According to ωB97M-V/C-PCM//B3LYP-D4, the aqueous cleavage of the Si-N bond of Si(NH2)3-NHSiH3 (a cluster model of silicon nitride) by HF with H3O⁺ (3 further explicit waters, etchant at 1 mol/L, its parts already together, associative path) (remark: this method missed its lab check; in ωB97M-V/SMD it lies below a neighboring minimum, so is no barrier from that side) has a fourth transition-state free energy with respect to infinitely separated reactants (hydrogen transfer, 25 °C) of -118.6 kJ mol⁻¹.
According to B2GP-PLYP-D3(BJ)//ωB97X-D3(BJ), the gas-phase dissociation InMe3(NH3) → InMe2(NH3) + CH3 (remark: not checked against measurements) has a bond dissociation energy D_0 of 2.78 eV.
According to HSE06-D3//r2SCAN+rVV10, RuO4 on mono-H-terminated Si(100)-(2×1), both dimer atoms carrying one H each (coverage 0.85 per nm², reacted: split into RuO2 (on Si) and 2 × O (on Si), 2 Ru-O bonds opened) (remark: not checked against measurements; other products may be lower) has a reaction energy for chemisorption from the gas, with reaction at the surface (negative = exothermic) of -8.24 eV.
According to PBEsol on HSE06 geometries, a defect pair of the nitrogen vacancy and substitutional aluminum on the silicon site in β-Si3N4 (charge -1, spin 1/2, on the N site with 3 Si at a mean 1.73 Å, about Cs symmetry, nucleus: Si with 3 N at 1.75 to 1.76 Å, 3.02 Å from the atom with the most spin) has a Voronoi spin population of the atom of 0.250 electrons.
At the harmonic transition-state theory on RPBE//rev-vdW-DF2 level, the surface reaction CCHCHCHCCH2CH2CO_ads → CCHCHCHCCHCH2CO_ads + H_ads on single-crystal Rh(211) shows a log10(kf/s⁻¹) at 200 °C of 4.5, a log10(kf/s⁻¹) at 300 °C of 5.9, a log10(kf/s⁻¹) at 400 °C of 6.9 and a common logarithm of the rate constant of the back reaction in s⁻¹ per site, at 300 °C and unit coverages of 5.4.
According to DFT (r2SCAN), interstitial molecular N2 in amorphous InGaZnO4 quenched at 270 K/ps (net charge 0, intact N2 molecule, not metal-bound at either N) (remark: a learned potential made the glass) has a N–N bond length of 1.096 Å, a harmonic wavenumber of the highest localised defect vibration (host immobilised) of 2360 cm^-1 and a ⟨q_Bader⟩ of those N atoms of -0.04 e.
At the DD-RSH-CAM level, interstitial Al in WO3 (P21/c) (remark: this charge state isn't settled) shows a dNN(Al–O) at q = +3 of 1.92 Å and a dNN(Al–O) at q = +2 of 1.93 Å.
At the DFT-PBEsol level, a surface step running in the [011] direction on the (100) facet with aluminum termination of NiAl (Pm-3m) (unreconstructed, one layer high, from the vicinal (5 -1 1) surface with terraces 10.1 Å wide, third lowest-energy edge termination in PBEsol at midway chemical potentials, whose least coordinated atom is Al with 4 neighbours, with 1 more Al atom per period than the crystal and its terraces would have, mean over the Ni atoms with 13 neighbours within 2.98 Å) shows a displacement u⊥ from the bulk lattice site (normal to the vicinal plane, positive outwards) of 0.06 Å, a mean bond strain with respect to the bulk crystal of 0.3 % and an εd − EF (occupied states only) of -2.40 eV.